Crystal & Symmetry & System & Functional & Average DOS within approximately ±0.4 eV of the Fermi level [states/eV per atom] \\
\hline
Al$_5$AsGa$_3$N$_7$ & P3m1, no. 156 & - & DFT (LDA) & 0.075 \\
In12C2P3N & P1 & +2.4% biaxial strain in the (001) plane & r2SCAN+SOC & 0.248 \\